Calculated properties

According to PBEsol, CSiO₄ (F4̄3m) has a formation energy of -1.75 eV per atom.

At the SevenNet-l3i5 (machine-learned potential) level, NdAlGe (I41md) shows a formation energy of -0.70 eV per atom.

At the SevenNet-l3i5 (machine-learned potential) level, Al₃Te₂S (P3̄m1) shows a formation energy of -0.24 eV per atom.

According to PBEsol, GaInSb₂ (P3m1) has a formation energy of -0.07 eV per atom.

At the r2SCAN level, Al₂BeP₂S (P6̄m2) shows a formation energy of -0.41 eV per atom.

At the PET-OMat-S (machine-learned potential) level, PtMnCs₂I₆ (P3̄m1) shows a formation energy of -0.86 eV per atom.

According to MACE-MPA-0 (machine-learned potential), Zn₆CuO₇ (Imm2) has a formation energy of -1.41 eV per atom.

According to rSCAN, Cd2HgF6 (Immm) (remark: doubtful: it includes the strain energy of another functional's geometry) has a formation energy of -2.21 eV per atom.

At the SevenNet-l3i5 (machine-learned potential) level, SnSb₂O₆ (R3) shows a formation energy of -1.23 eV per atom.

According to BLYP, TaTi3Si2Ge2 (Pmmm) has a formation energy of -0.20 eV per atom.

According to MACE-MPA-0 (machine-learned potential), CdBa (Pm3̄m) has a formation energy of -0.33 eV per atom.

According to PBE, CdHfO3 (R3c) has a formation energy of -2.57 eV per atom.